Simulation summary

BaAu₂BiSb(100) slab (P4/nmm, tetragonal), 9.9 Å slab
functional: DFT (r2SCAN)
WF: 3.72 eV

Pd₆AgZn₂(010) slab (Fmmm, orthorhombic), 10.9 Å slab
functional: SOGGA
WF: 4.99 eV

CaIrP, film with its surfaces parallel to the (100) planes, slab thickness of about 8 Å, indexed in the ordered cell, Ca atoms nearest the surface replaced with La
functional: DFT (LDA)
WF: 3.23 eV

Y₂Sb, film with its surfaces parallel to the (001) planes, thickness t ≈ 8 Å
functional: HSE12s
WF: 2.36 eV

CaNiIn₄(110) slab (Cmcm, orthorhombic), 8.5 Å slab
functional: r2SCAN+rVV10
WF: 3.76 eV

Mn₃Ir(111) slab (Pm-3m, cubic), 6.2 Å slab
functional: DFT (PBEsol)
remark: doubtful
WF: 5.16 eV

PtSn2 (P21/c), (010) surface, 13.1 Å film
functional: MS-PBEl
WF: 4.10 eV

Ca₃Zn(100) slab (Pnma, orthorhombic), 3.9 Å slab
functional: N12
WF: 2.22 eV

NbPdZn₂, film with its surfaces parallel to the (110) planes, thickness t ≈ 8 Å (ordered-cell indices)
functional: DFT (PBEsol)
WF: 4.47 eV

Nb5V (C2/m), (010) surface, 6.8 Å film
functional: DFT (r2SCAN)
WF: 4.69 eV

CaCuAl(100) slab (Pnma, orthorhombic), 14.0 Å slab
functional: hybrid DFT (HSE06)
WF: 3.86 eV

Ti2Ta (P6/mmm), (10-11) surface, 6.8 Å film
functional: hybrid DFT (HSE06)
remark: doubtful: a label or description may not fit the structure that was computed
WF: 4.56 eV